Simulation summary

(111) intermetallic LiInSn2 surface (P4/mmm)
functional: r2SCAN
work function φ: 4.0 eV

(111) intermetallic IrZnGa2 surface (P4_2/mnm)
functional: r2SCAN
work function φ: 4.2 eV

(100) Si20BC18N surface (Pmm2)
functional: r2SCAN
work function φ: 4.9 eV

nickel silicide Ni3Si2 (P2_1/m), (012) surface, spin-restricted
functional: r2SCAN
work function φ: 4.9 eV